La3Li3Bi4 in I-43d
functional: SCAN+rVV10
enthalpy of formation: -0.87 eV atom⁻¹

lutetium pyrogermanate in C2/m, neutral Ge vacancy, 33-atom host supercell, chemical potentials taken from the elemental phases
functional: HSE
remark: doubtful: it includes the strain energy of another functional's geometry
defect formation energy: 12.28 eV

LaRhGe in P6_3/mmc
functional: GGA-PBEsol
atomic volume: 21.6 Å3/atom

Ni4CuAl3 in P4/mmm, (110) facet, 6.1 Å thin film
functional: PET-OMat-S (machine-learned potential)
surface energy σ: 1.60 J m⁻²